Simulation summary

Crystal & Space group & Case & Method & Remark & Result & measured \\
\hline
CsRbH2 & R-3m & (11-20) surface, 8.6 Å film & PBE+D4 & - & CBM depth below vacuum 0.8 eV & - \\
Cd$_{5}$S$_{3}$SeTe & R3m & (11-20) facet, 4.2 Å thick film & DFT-PBEsol & - & mean nearest-neighbour (NN) spacing 2.498 Å; film thickness measured between the outermost atomic centers 3.209 Å; separation of the closest pair of atoms 2.441 Å & - \\
B2 ZnCu & - & - & DFT-PBEsol & - & lattice parameter a 2.912 Å & a = 2.951 Å (CsCl type (B2)) \\
wurtzite beryllia & P6$_{3}$mc & (11-20) facet, 13.5 Å thick film & PW91 & doubtful: it includes the strain energy of another functional's geometry & E$_{surf}$ 1.4 J m⁻² & - \\